DFT results

Calculations on Rb2Sn(CO3)2 in R-3m with r2SCAN meta-GGA yield a net moment of 0.00 μB/atom.

Calculations on shortite Na2Ca2(CO3)3 with DFT (PBE) yield a net moment of 0.00 μB/atom.

Calculations on SrCr2O4 in P21/m with r2SCAN+U yield a net moment of 0.00 μB/atom.

Calculations on Zn3SiSb2Te2 in P-4m2 with r2SCANh yield a net moment of 0.00 μB/atom.

Calculations on tetragonal CsRuAs in P4/nmm with DFT (PBEsol) yield a net moment of 0.00 μB/atom.

With r2SCAN meta-GGA, we obtain for monoclinic CuV2O4 in C2/m a net moment of 0.43 μB/atom.

Calculations on orthorhombic Cs2CuO2 in Immm with r2SCAN meta-GGA yield a net moment of 0.00 μB/atom.

Calculations on cubic PF3 in P213 with r2SCAN+D4 yield a net moment of 0.00 μB/atom.